First-principles data

r2SCAN ΔSCF on r2SCAN+rVV10 geometries gives a surface Ga atom (bonded to 3 O, and to Cl of the adsorbate; 0.2 Å below the adsorbate-free surface's top heavy atom) beside reacted HCl (split into Cl (on Ga) and H (on O)) on clean β-Ga$_{2}$O$_{3}$(010) surface (coverage = 0.73/nm2) (remark: its lab check passed, but had no case like this; the surface is metastable, as it has a lower form; its calibration, in a metal, may not carry over; other products may be lower) a Ga 2p3/2 core-level binding energy (CLBE, from the surface's pre-adsorption vacuum level, aligned to one measured peak) of 1123.11 eV.
PBEsol ΔSCF on r2SCAN+rVV10 geometries predicts that a surface Ga atom (bonded to 3 As, and to N of the adsorbate; 0.2 Å below the adsorbate-free surface's top heavy atom; one of 2 alike) beside intact adsorbed Zr(NMe2)4 on clean GaAs(110) slab (coverage = 0.74/nm2) (remark: its lab check passed, but had no case like this; its calibration, in a metal, may not carry over) has a Ga 2p3/2 core-level binding energy (CLBE, from the surface's pre-adsorption vacuum level, aligned to one measured peak) of 1121.63 eV.
HSE06 ΔSCF on r2SCAN+rVV10 geometries predicts that a surface Ga atom (bonded to 3 N, and to N of the adsorbate; 0.1 Å below the adsorbate-free surface's top heavy atom) beside reacted NF3 (split into N2 (with N from the slab, on Ga) and 3 × F (on Ga)) on clean GaN(10$\bar{1}$0) slab (coverage = 1.01/nm2) (remark: its lab check passed, but had no case like this; its calibration, in a metal, may not carry over; other products may be lower) has a Ga 2p3/2 core-level binding energy (CLBE, from the surface's pre-adsorption vacuum level, aligned to one measured peak) of 1122.78 eV.
HSE06 ΔSCF on r2SCAN+rVV10 geometries gives a surface Ga atom (bonded to 4 O; 4.7 Å below the adsorbate-free surface's top heavy atom) beside the adsorbed product of the step O-H* + O-AlMeCl* → (O)2AlCl* + CH4 (earlier: AlMe2Cl monomer binds at O-H and loses Me as CH4) on a-InGaZnO$_{4}$ with OH coverage of 6.9 nm⁻² (coverage = 0.86/nm2) (remark: its lab check passed, but had no case like this; one small patch, and a learned potential made the glass; the surface is metastable, as it has a lower form; its calibration, in a metal, may not carry over; the product may have lower forms) a Ga 2p3/2 core-level binding energy (CLBE, from the surface's pre-adsorption vacuum level, aligned to one measured peak) of 1121.64 eV.